Computed values

When NaNbN2 (P21/c) is calculated with r2SCAN, the crystal density is 4.85 g/cc, the formation energy with respect to competing phases is -150 meV/atom and the cohesive energy of the solid is 5.27 eV per atom. We ran r2SCAN on Hf4C3O2 (P-3m1) and found that its crystal density is 10.92 g/cc, its formation energy with respect to competing phases is 137 meV/atom, its cohesive energy of the solid is 7.85 eV per atom and its density of states at the Fermi level is 0.08 per eV per atom. When PdMo2 (P-1, no. 2) (no spin) is calculated with r2SCAN, the crystal density is 10.74 g/cc, the cohesive energy of the solid is 5.11 eV per atom and the density of states at the Fermi level is 0.654 per eV per atom. We ran r2SCAN on Nb3Ni5O12 (R3, no. 146) and found that its crystal density is 6.00 g/cc, its formation energy with respect to competing phases is 86 meV/atom, its cohesive energy of the solid is 5.82 eV per atom and its density of states at the Fermi level is 0.23 per eV per atom. When CuLi2PSe4 (I-4, no. 82) is calculated with r2SCAN, the crystal density is 3.99 g/cc, the formation energy with respect to competing phases is 27 meV/atom and the cohesive energy of the solid is 3.24 eV per atom. We ran r²SCAN+rVV10 on Sn7As18 (R-3m, no. 166) and found that its crystal density is 5.73 g/cc, its formation energy with respect to competing phases is 53 meV/atom, its cohesive energy of the solid is 3.18 eV per atom and its density of states at the Fermi level is 0.22 per eV per atom. We ran r2SCAN on MoTaTi (Cm, no. 8) and found that its crystal density is 10.75 g/cc, its formation energy with respect to competing phases is 63 meV/atom, its cohesive energy of the solid is 6.16 eV per atom and its density of states at the Fermi level is 1.29 per eV per atom. We ran r2SCAN on Tl2Ba2Cu3F12 (Pn-3) and found that its crystal density is 6.39 g/cc, its formation energy with respect to competing phases is 27 meV/atom and its cohesive energy of the solid is 4.21 eV per atom. As measured, GaTeCl (phase not stated) has a density of 4.17 g/cm³. When GaTeCl (Pnnm, no. 58) is calculated with r2SCAN, the crystal density is 4.27 g/cc, the formation energy with respect to competing phases is -52 meV/atom and the cohesive energy of the solid is 3.00 eV per atom. In the lab, Al2MgO4 (Fd-3m) shows a cohesive energy of 6.101 eV per atom. In the lab, Al2MgO4 (spinel, Fd-3m) shows a density of 3.58 g/cm³ (transparent ceramic). We ran r2SCAN on CaFe2O4-type Al2MgO4 and found that its crystal density is 3.96 g/cc, its formation energy with respect to competing phases is 91 meV/atom and its cohesive energy of the solid is 6.06 eV per atom. When Bi4Pb3Pd3 (I-43d, no. 220) is calculated with r²SCAN+rVV10, the crystal density is 11.59 g/cc, the formation energy with respect to competing phases is 61 meV/atom, the cohesive energy of the solid is 3.43 eV per atom and the density of states at the Fermi level is 0.58 per eV per atom. When GeV2O4(OH)2 (Pnma) is calculated with r²SCAN+U, the crystal density is 4.23 g/cc. When W3Sb (P4/nmm, no. 129) is calculated with r2SCAN, the crystal density is 14.93 g/cc, the formation energy with respect to competing phases is 153 meV/atom, the cohesive energy of the solid is 6.46 eV per atom and the density of states at the Fermi level is 0.28 per eV per atom. When Al6Sc4MgO16 (Cm, no. 8) is calculated with r2SCAN, the crystal density is 3.46 g/cc, the formation energy with respect to competing phases is 75 meV/atom and the cohesive energy of the solid is 6.56 eV per atom. We ran r²SCAN+rVV10 on Ga5AgSe8 (P1, no. 1) and found that its crystal density is 5.30 g/cc, its formation energy with respect to competing phases is 11 meV/atom and its cohesive energy of the solid is 3.48 eV per atom. When PtMn2Zn36HgTe40 (Pm, no. 6) is calculated with r²SCAN+rVV10, the crystal density is 5.83 g/cc, the formation energy with respect to competing phases is 30 meV/atom, the cohesive energy of the solid is 2.68 eV per atom and the density of states at the Fermi level is 0.08 per eV per atom. When MoGa31Sn7Sb16AsTe8 (Cm) is calculated with r²SCAN+rVV10, the crystal density is 5.52 g/cc, the formation energy with respect to competing phases is 83 meV/atom, the cohesive energy of the solid is 3.15 eV per atom and the density of states at the Fermi level is 0.00 per eV per atom. Experiment gives InP (sphalerite, F-43m) a density of 4.83 g/cm³ and a cohesive energy of 157.4 kcal/mol (heat of atomization from formation and evaporation heats). We ran r²SCAN+rVV10 on InP (Pnnm, no. 58) and found that its crystal density is 4.58 g/cc and its cohesive energy of the solid is 3.37 eV per atom. We ran r2SCAN on HgPd8K3 (Cm, no. 8) and found that its crystal density is 8.12 g/cc, its cohesive energy of the solid is 3.05 eV per atom and its density of states at the Fermi level is 0.72 per eV per atom. We ran r2SCAN on BaSc3Ru2Ge (P4/nmm) and found that its crystal density is 5.95 g/cc, its formation energy with respect to competing phases is -10 meV/atom, its cohesive energy of the solid is 5.06 eV per atom and its density of states at the Fermi level is 0.49 per eV per atom. We ran r2SCAN on Sc4LaAs5 (I4/m, no. 87) and found that its crystal density is 5.12 g/cc, its cohesive energy of the solid is 5.00 eV per atom and its density of states at the Fermi level is 0.098 per eV per atom. We ran r²SCAN+U on WSnO4 (Pnna, no. 52) and found that its crystal density is 7.37 g/cc. We ran r2SCAN on Al7MnTa4 (R-3m, no. 166) and found that its crystal density is 8.77 g/cc, its formation energy with respect to competing phases is 10 meV/atom, its cohesive energy of the solid is 5.37 eV per atom and its density of states at the Fermi level is 0.31 per eV per atom. As measured, HfTiO4 (Pbcn) has a density of 7.21 g/cm³. We ran r2SCAN on HfTiO4 (I41/amd) and found that its crystal density is 6.62 g/cc, its formation energy with respect to competing phases is 108 meV/atom and its cohesive energy of the solid is 7.19 eV per atom. We ran r2SCAN on MgS2O7 (P-1, no. 2) and found that its crystal density is 2.46 g/cc, its formation energy with respect to competing phases is -72 meV/atom and its cohesive energy of the solid is 4.54 eV per atom. We ran r2SCAN on YRb3TeO6 (R-3c, no. 167) and found that its crystal density is 4.66 g/cc, its formation energy with respect to competing phases is 25 meV/atom and its cohesive energy of the solid is 4.40 eV per atom. We ran r2SCAN on ThHfSi2O8 (C2/c) and found that its crystal density is 6.81 g/cc, its formation energy with respect to competing phases is 25 meV/atom and its cohesive energy of the solid is 7.21 eV per atom. We ran r2SCAN on NiY2Si (Amm2, no. 38) and found that its crystal density is 5.14 g/cc, its formation energy with respect to competing phases is 43 meV/atom, its cohesive energy of the solid is 5.05 eV per atom and its density of states at the Fermi level is 0.76 per eV per atom. When CoMoGe (F-43m, no. 216) is calculated with r2SCAN, the crystal density is 8.61 g/cc, the formation energy with respect to competing phases is 125 meV/atom, the cohesive energy of the solid is 4.74 eV per atom and the density of states at the Fermi level is 1.06 per eV per atom. We ran PBEsol on PbIr (P63/mmc, no. 194) and found that its crystal density is 16.01 g/cc, its formation energy with respect to competing phases is 303 meV/atom and its density of states at the Fermi level is 0.48 per eV per atom. We ran r2SCAN on ReTaBaO7 (R-3, no. 148) and found that its crystal density is 6.59 g/cc, its formation energy with respect to competing phases is 50 meV/atom and its cohesive energy of the solid is 6.38 eV per atom. When HfNa2O3 (R-3, no. 148) is calculated with r²SCAN+rVV10, the crystal density is 6.12 g/cc and the cohesive energy of the solid is 5.72 eV per atom.